zvyagintsevite (PbPd$_3$) | DFT-r2SCAN | total magnetic moment per atom: 0.00 μB/atom
tetragonal RhCsGe in P4/nmm, (001) surface | DFT-PBE | specific surface energy: 0.03 J/m²
2:1 CN:As mixed monolayer on the carbon face of cubic (3C) SiC(111) strained by −1.7% | VASP (PBE) | ΔE of the grafting reaction: 0.518 eV per site | ionization potential: 9.51 eV | E$_{ea}$: 8.28 eV
orthorhombic PtLuCa in Cmcm | r2SCAN+rVV10 | formation energy: -0.84 eV per atom
crystal of GaAs with mercury doping of 10^18.45 per cm³, thermally annealed at 550 °C following 600 °C growth at anion share 0.45 under hydrogen at 10^−1 bar | Our DFT code (r2SCAN) (remark: an upper limit) | log₁₀(compensating charge density/cm⁻³): 12
Li8(O2)(PO4)2 in C2/m | DFT-r2SCAN | cell volume per atom: 9.9 Å³/atom
cubic Rh$_3$Ce in Pm$\bar{3}$m, (111) surface | DFT-PBE | specific surface energy: 1.56 J/m²
monoclinic tungsten dioxydichloride in Cc | r2SCAN+rVV10 | cell volume per atom: 20.6 Å³/atom